Within r2SCAN, V(O)-mediated S(O) diffusion in tetragonal HfO₄Si (I4₁/amd, no. 141) (path: the lowest for long-range travel, charge +2) (remark: not checked against measurements) is found to have a migration barrier at a hydrostatic volumetric strain of -1.5% of 2.532 eV, a migration barrier at a hydrostatic volumetric strain of +1.5% of 2.351 eV, an activation energy for migration under -2% biaxial strain in the (001) plane of 2.411 eV, an activation energy for migration under +2% biaxial strain in the (001) plane of 2.393 eV, a diffusion barrier for the most favourable orientation under uniaxial [100] loading, strain -1% of 2.320 eV and a diffusion barrier for the most favourable orientation under uniaxial [100] loading, strain +1% of 2.329 eV.
An O atom (bonded to 2 Ga and 1 Zn; 3.35 Å from the defect) at interstitial H (charge +1; as a hydroxyl; nearest metals Ga at 2.4 Å, Zn at 2.5 Å, Ga at 2.6 Å, Zn at 3.1 Å and Zn at 3.1 Å) in a-Ga-Zn-O (cation ratio Ga:Zn = 1:1) was studied in HSE06 on r²SCAN geometries (remark: such values missed their lab check; a learned potential made the glass; includes a lasting rearrangement of the glass), where its nuclear quadrupole coupling constant C_Q of ¹⁷O equals 4.99 MHz.
Within HSE06-D3(BJ)//r²SCAN+rVV10, the etch step (*O)SiF3 + HF(g) + HF(g) → *OH + HF(g) + SiF4(g) (HF breaking the last Si-O back bond, with a second HF as the proton's relay; once the site has reacted with 2 HF) on amorphous SiO₂ with a surface concentration of 1.4 free –OH sites/nm² (at the Si that starts bonded to F at 1.56, F at 1.57, F at 1.58 and O at 1.59 Å, whose 1.59 Å bond breaks, 1.45 nm² cell) (remark: one patch of a glass that a learned potential made; one site of one small amorphous model; the surface is metastable, as it has a lower form) is found to have a theoretical pre-reaction bandgap of the thin slab with surface states of 7.06 eV, a vacuum-referenced highest occupied eigenvalue of the slab prior to the step of -9.25 eV, a lowest unoccupied level of the slab relative to the vacuum level before reaction of -2.19 eV, a theoretical transition-state bandgap of the thin slab with surface states of 7.08 eV, a theoretical electronic band gap of the thin slab model at the end of the step, including surface states, with any evolved gas removed of 7.01 eV and a slab HOMO energy vs. vacuum after reaction, with any gas-phase product removed of -8.75 eV.
Within r²SCAN+rVV10, the reaction Si-H* + AlH3(NMe3) → Si-AlH2(NMe3)* + H2 (ligand exchange on a hydrogen-ended surface) on Si(100)-(2×1):H (one H per dimer atom) (1.18 nm² cell) (remark: not checked against measurements) is found to have an energy of adsorption of the unreacted species (exothermic taken as negative) of -0.42 eV, a reaction energy with reactants and products at infinite separation of -0.58 eV and a reaction energy from isolated reactants to adsorbed products (before desorption) of -0.49 eV.